* orthorhombic Ga<sub>3</sub>AlAsSb<sub>3</sub> in Pmm2: LDA (remark: doubtful: the gap is so narrow that the bands may be crossed or inverted) calculated band gap 0.1 eV
* Zr2TiMo3N6 in P312: r²SCAN+SOC density of states within about 0.4 eV of the Fermi level 0.333 states/eV per atom
* Mo3TiC4 in Cmmm: r2SCAN calculated band gap 0.0 eV
* hexagonal TiWS<sub>2</sub>Te<sub>2</sub> in P-6m2: HSE06 largest spin moment on one atom 0.069 μB
* hexagonal HfMgB<sub>4</sub> in P6/mmm, superlattice period 1 + 1: PBEsol energy of formation -0.6 eV/atom
* hexagonal Ni<sub>2</sub>C in P-62m, using the Ni<sub>2</sub>B cell parameters: r2SCAN density of states within about 0.2 eV of the Fermi level 0.386 states/eV per atom
* tetragonal TiZr<sub>2</sub>Si<sub>2</sub> in P4/mbm: PBEsol energy of formation -0.9 eV/atom
* Na2PbCdCl6 in R3, +1.5% uniaxial strain along [1-100], other dimensions held: PBEsol+D3 calculated smallest direct gap 3.647 eV